Compound  Symmetry  Case  Method  Remark  Result
LiNbRuGe  F-43m  -  DFT-LDA  -  elastic stiffness constant C44 122.7 GPa; Poisson's ratio ν_H in the Hill approximation 0.305; longitudinal wave speed c_L in a polycrystal 6.062 km s⁻¹; isotropic aggregate V_S 3.211 km s⁻¹; Debye temperature (elastic) 448.4 K
CdPbTe2  P-4m2  -  DFT (PBEsol)  -  electron band mass 0.72 m0
Lu2SSe2  Immm  [001] axis strained uniaxially by +1%  r2SCAN meta-GGA  -  volume 26.2 A^3/atom
AuLiRb2H6  I4/mmm  under uniaxial strain of +1% in the [100] direction, other dimensions fixed  r2SCAN meta-GGA  -  E_strained − E_unstrained 0.042 meV atom⁻¹; uniaxial stress (tension positive) 0.290 GPa
TiAuTl2  P4/mmm  -  DFT-LDA  -  heat of formation 0.00 eV atom⁻¹
Al3InSbAs3  P3m1  +2% (0001) biaxial strain  DFT (PBEsol)  -  computed smallest valence-to-conduction band gap at the same k-point 0.303 eV
WOBr2I2  P-1  P-1 order with 71% unlike pairs  DFT-LDA  doubtful: the gap is so narrow that the bands may be inverted  electron band mass 0.36 m0
HfSc2Ba3O9  P-3m1  -  r2SCAN meta-GGA  -  lattice parameter a 5.909 Å; lattice constant c 7.252 Å; mass per unit volume 6.242 g/cm^3; mean distance to the closest neighbouring atom 2.250 Å; shortest center-to-vertex distance in the Sc coordination polyhedron 2.096 Å; longest Sc bond length in the first coordination shell 2.110 Å
GaBa2O3Br  P4/nmm  under 6 GPa pressure  r2SCAN meta-GGA  -  volume 17.3 A^3/atom
Ti2Se3Te  P-6m2  -  r2SCAN+D3(BJ)  -  heat of formation -1.04 eV atom⁻¹
WNa2Br6  Fm-3m  -  MACE-MPA-0 (machine-learned potential)  -  volume 32.3 A^3/atom
CoOs4Hf5  P4/mmm  -  DFT (PBEsol)  -  volume 16.4 A^3/atom
Al3Ga4As7  R3  under 6 GPa pressure  LAK  doubtful: the result may owe much to the strain of another method's geometry  directional harmonic mean hole mass ⟨1/m_h*⟩⁻¹ 0.235 m0
ZnSiO3 ilmenite  -  [0001] axis strained uniaxially by +2.4%  Hartree-Fock  -  computed VBM–CBM gap 15.18 eV
C22H12S2  P2_1  under 4 GPa pressure  SCC-DFTB+LJ (tight binding)  doubtful  electron band mass 5.07 m0
AuMgRbTe2  I-4m2  -  DFT (PBEsol)  -  electron band mass 0.11 m0